Q: What does DFT (r2SCAN) give for orthorhombic La₂OSe₂ (Ibam)?
A: The hole effective mass along the c axis is 0.41 m_0, the hole mass along the a-axis is 1.0 m_0 and the effective mass of holes in the b direction is 2.3 m_0.

Task: estimate the DFT (r2SCAN) result for rhombohedral Cd₂In₂Pd₃ (R-3m).
Answer: Pd 4d partial density of states at the Fermi level per eV per Pd atom 0.17, Cd 4d partial density of states at the Fermi level per eV per Cd atom 0.007, In 5s partial density of states at the Fermi level per eV per In atom 0.074 and In 5p partial density of states at the Fermi level per eV per In atom 0.41